{"formula": "ordered InTe0.5Se0.5", "sg": "P-6m2", "case": "Se vacancy (VSe)", "xc": "r2SCAN+rVV10 with HSE06 band edges", "no. of unpaired electrons for defect charge 0": 0.00, "no. of unpaired electrons for defect charge -1": 1}
{"formula": "rhombohedral BaTiO3", "sg": "R3m", "case": "Nb on Ti's site", "xc": "r2SCAN with HSE06 band edges", "remark": "further charges may be stable", "no. of unpaired electrons for defect charge +1": 0.00, "no. of unpaired electrons for defect charge 0": 1}
{"formula": "BiCuO2", "sg": "P21/m", "case": "interstitial Cu", "xc": "r2SCAN+rVV10 with HSE06 band edges", "no. of unpaired electrons for defect charge +1": 0.00, "no. of unpaired electrons for defect charge 0": 1, "no. of unpaired electrons for defect charge -1": 0.00}
{"formula": "Cd2K3O6Sb", "sg": "C2/m", "case": "Sb-site W (WSb)", "xc": "r2SCAN with HSE06 band edges", "remark": "further charges may be stable", "no. of unpaired electrons for defect charge +1": 0.00, "no. of unpaired electrons for defect charge 0": 1}
{"formula": "zinc hexafluorotitanate (ZnTiF6)", "sg": "R-3", "case": "F interstitial (F_i)", "xc": "r2SCAN with HSE06 band edges", "no. of unpaired electrons for defect charge +1": 0.00, "no. of unpaired electrons for defect charge 0": 1, "no. of unpaired electrons for defect charge -1": 0.00}
{"formula": "t-lanthanum niobate", "case": "Nb-on-La antisite defect (NbLa)", "xc": "r2SCAN with HSE06 band edges", "remark": "further charges may be stable", "no. of unpaired electrons for defect charge +2": 0.00, "no. of unpaired electrons for defect charge +1": 1, "no. of unpaired electrons for defect charge 0": 2, "no. of unpaired electrons for defect charge -1": 1}
{"formula": "calcium tin oxide (CaSnO3)", "sg": "Pnma", "case": "Sn vacancy (VSn)", "xc": "r2SCAN with HSE06 band edges", "no. of unpaired electrons for defect charge -3": 1, "no. of unpaired electrons for defect charge -4": 0.00}
{"formula": "HfI4", "sg": "C2/c", "case": "Te on I's site, site 8f at 0.17 0.12 0.37", "xc": "r2SCAN+rVV10 with HSE06 band edges", "no. of unpaired electrons for defect charge +1": 0.00, "no. of unpaired electrons for defect charge 0": 1, "no. of unpaired electrons for defect charge -1": 0.00}
{"formula": "BaCaMgSbP", "sg": "Cmc21", "case": "P vacancy", "xc": "r2SCAN+rVV10 with HSE06 band edges", "no. of unpaired electrons for defect charge +2": 1, "no. of unpaired electrons for defect charge +1": 0.00, "no. of unpaired electrons for defect charge 0": 1}
{"formula": "SrCaMgSbAs", "sg": "Cmc21", "case": "C on Sb's site", "xc": "r2SCAN+rVV10 with HSE06 band edges", "remark": "further charges may be stable", "no. of unpaired electrons for defect charge +2": 1, "no. of unpaired electrons for defect charge 0": 1, "no. of unpaired electrons for defect charge -1": 0.00}
{"formula": "O12SeY6", "sg": "R-3", "case": "O interstitial (O_i)", "xc": "r2SCAN with HSE06 band edges", "no. of unpaired electrons for defect charge +1": 1, "no. of unpaired electrons for defect charge 0": 0.00, "no. of unpaired electrons for defect charge -2": 0.00}
{"formula": "AlInO4Zn", "sg": "Cmcm", "case": "Al vacancy (VAl)", "xc": "r2SCAN with HSE06 band edges", "no. of unpaired electrons for defect charge +2": 1, "no. of unpaired electrons for defect charge +1": 2, "no. of unpaired electrons for defect charge -1": 0.00, "no. of unpaired electrons for defect charge -2": 1, "no. of unpaired electrons for defect charge -3": 0.00}